According to HISS, the (1 0 1) surface plane of Pt₄Pd₅Ge₄ [I4/m] (3.7 Å thick) has a D(E) averaged from about 0.2 eV below to about 0.2 eV above EF of 0.361 states/eV per atom.

According to r²SCAN, Sc3Pt2In [P4/mmm] has a D(E) averaged from about 0.2 eV below to about 0.2 eV above EF of 0.576 states/eV per atom.